SrCuInSe3 (#11)
functional: PET-MAD-S 1.6+D3(BJ) (machine-learned potential)
formation energy: -1.12 eV per atom

WMo5N3 (#156), neutral Mo_{W}, 36-atom supercell, elemental reference states
functional: HSE06 hybrid DFT
remark: doubtful: it includes the strain energy of another functional's geometry
formation energy: -0.23 eV

C15 ScAl2, Y_{Sc}, 1 out of 8
functional: r2SCAN meta-GGA
substitution energy: -0.06 eV

Sc6ZrS8 (#225), neutral S_{i}, 30 atoms per supercell
functional: r2SCAN meta-GGA
largest shift of a host atom: 0.544 Å

Ra2Si(311) (#225), film thickness 9.7 Å
functional: HSE12s
remark: doubtful: it includes the strain energy of another functional's geometry
surface energy: 0.38 J/m²

CuSn2GaO4 (C2/m)
functional: r2SCAN meta-GGA
lattice constant a: 11.81 Å
lattice constant b: 3.233 Å
lattice constant c: 6.101 Å

BaPdZnAl (#160), neutral Zn_{Al}, 32-atom supercell, elemental reference states
functional: optB88-vdW
remark: doubtful: it includes the strain energy of another functional's geometry
formation energy: 0.28 eV

SrAu2SnSe4(010) (#23), film thickness 19.7 Å
functional: SOGGA
electron affinity: 4.24 eV

AlGe9Si2 (P-1), far pair
functional: DFT (PBEsol)
remark: doubtful
interaction energy of the pair (negative for attraction): 0.070 eV

PrCu2Ge2(100) (#139), film thickness 4.1 Å
functional: PBEsol+U
magnetic moment: 0.42 μB per atom

Ti4TaRu5 (P4/mmm), (110) surface, 6.5 Å film
functional: HSE06 hybrid DFT
work function: 4.62 eV

AgF(10-10) (#194), film thickness 13.2 Å
functional: r2SCAN meta-GGA
surface energy: 0.45 J/m²

TaPd2 (#71), Sn_{Pd}, 1 out of 18
functional: r2SCAN meta-GGA
lattice constant a: 2.845 Å
lattice constant b: 3.928 Å
lattice constant c: 8.454 Å
mean distance from the doped site to its 12 nearest neighbours: 2.858 Å
change in volume per atom: 1.359 %

Cr4ZnC2P(11-20) (#187), film thickness 4.3 Å
functional: r2SCAN meta-GGA
remark: doubtful: it includes the strain energy of another functional's geometry
surface energy: 2.04 J/m²

Mn3Cu3Se8 (R-3m), Co substituting for Cu (4-fold site), 1 in 6
functional: OFR2
remark: doubtful
density of states within about 0.4 eV of the Fermi level: 0.534 states/eV per atom
spin polarisation near the Fermi level: 15.15 %
net spin moment of the cell: 15.39 μB
largest spin moment on one atom: 3.021 μB

Zr5W (#2)
functional: DFT (PBEsol)
calculated band gap: 0.00 eV

Zr3C2O (#12), N_{O}, 1 out of 6
functional: r2SCAN meta-GGA
lattice constant a: 5.724 Å
lattice constant b: 9.909 Å
lattice constant c: 5.735 Å
mean distance from the doped site to its 6 nearest neighbours: 2.337 Å
change in volume per atom: -0.067 %

Rh4CoNi5(110) (#12), film thickness 10.5 Å
functional: HSEsol
remark: doubtful: the run may have ended in a false, metastable or unconverged electronic or spin state
density of states within about 0.2 eV of the Fermi level: 0.364 states/eV per atom
spin polarisation near the Fermi level: -36.85 %

Y3Sc4InN8 (R3m), neutral Sc vacancy (site 3 of 4), 48-atom cell
functional: DFT-LDA
remark: doubtful: the moment doesn't fit the electron count, so bands are partly filled on this k-mesh
net spin moment of the cell: 1.625 μB
largest spin moment on one atom: 0.332 μB

ZrW4Mo5(101) (#123), film thickness 12.4 Å
functional: HSE06 hybrid DFT
calculated band gap: 0.00 eV

Li9SiGe2 (#71)
functional: DFT (PBEsol)
formation energy: -0.29 eV per atom

WRu3Al2(110) (#123), film thickness 8.5 Å
functional: r2SCAN meta-GGA
mean distance to the nearest neighbour: 2.553 Å
distance between the film's outermost nuclei: 6.509 Å
shortest distance between two atoms: 2.477 Å

RhNi4Cu4 (I4/mmm), (110) surface, 10.7 Å film
functional: DFT (PBEsol)
work function: 4.93 eV

ScPd5As (#123), Si_{As}, 1 out of 4
functional: DFT (PBEsol)
density of states within about 0.4 eV of the Fermi level: 0.209 states/eV per atom

SnHgS2(11-20) (#166), film thickness 5.4 Å
functional: HSE06 hybrid DFT
calculated smallest direct gap: 1.561 eV

TlInCdGeSe4 (I222)
functional: HSE06 hybrid DFT
calculated band gap: 0.84 eV

NiAgCu2(100) (#139), film thickness 3.7 Å
functional: r²SCAN+rVV10
surface energy: 1.72 J/m²

CsCl-type ScIr, neutral V_{Ir}, 32 atoms per supercell
functional: r2SCAN meta-GGA
remark: doubtful: the moment doesn't fit the electron count, so bands are partly filled on this k-mesh
net spin moment of the cell: 1.374 μB
largest spin moment on one atom: 0.054 μB

W2Mo2Ir3Pt (#25), neutral V_{W}, 32 atoms per supercell
functional: r2SCAN meta-GGA
density of states within about 0.4 eV of the Fermi level: 0.666 states/eV per atom

Fe3Si (#194)
functional: r2SCAN meta-GGA
magnetic moment: 1.79 μB per atom
measured: Fe3Si (D0_3, Fm-3m): saturation moment per atom = 1.27 μB (6.5 K, bulk, prepared at 800 C)

Cu3NbSeTe3 (R3m), Cl substituting for Se, 1 in 4
functional: DFT (PBEsol)
substitution energy: 0.97 eV

Nb6WPd (I4/mmm), Ti substituting for Nb (next to 12 Nb, 1 Pd and 1 W), 1 in 24
functional: DFT (PBEsol)
substitution energy: -0.08 eV